First-principles data

At the PBE level, cadmium tin phosphide (P-4m2, tetragonal) (at 2 GPa) shows an average volume per atom of 25.4 Å³/atom.
According to rev-vdW-DF2, CoPt2NiSi4 (Pm, monoclinic) (at 1.5 GPa) has an average volume per atom of 13.5 Å³/atom.
At the PBEsol level, RePdAs (P-62m) shows an average volume per atom of 14.7 Å³/atom.
According to PET-OMat-S (machine-learned potential), AuCu3Ge4 (P2/m, monoclinic) has an average volume per atom of 17.0 Å³/atom.